DFT-r2SCAN run on PtAuSn2 (space group Pmmn) finished: free-carrier plasma frequency = 5.30 eV, vF,rms = 8.06 ×10⁵ m/s, resistivity–mean free path product (ρλ) = 14.7 ×10⁻¹⁶ Ω m², smallest principal plasma frequency = 4.22 eV, highest plasma frequency ωp in any direction = 6.05 eV, figure of merit ρλ along the optimal transport axis = 11.6 ×10⁻¹⁶ Ω m²
DFT-r2SCAN run on Ir1 N1 Sr1 (space group No. 131) finished: hyperbolic window width = 0.61 eV, average imaginary part of the interband relative permittivity (800–2500 nm) = 12
DFT-r2SCAN run on Ca6 Pt5 (space group No. 71) finished: optical reflectivity R at 450 nm = 54 %, optical reflectivity R at 550 nm = 65 %, optical reflectivity R at 633 nm = 68 %, optical reflectivity R at 650 nm = 69 %
r2SCAN+rVV10 run on La2ZnSe4 (space group Fd-3m) finished: principal EFG component Vzz at the La site = 5.76 ×10²¹ V/m², ηQ(La) = 0.00, absolute value of the nuclear quadrupole coupling constant of lanthanum = 28.7 MHz, highest-frequency La NQR line = 6.15 MHz, principal EFG component Vzz at the Zn site = 0.00 ×10²¹ V/m², principal EFG component Vzz at the Se site = 15.9 ×10²¹ V/m²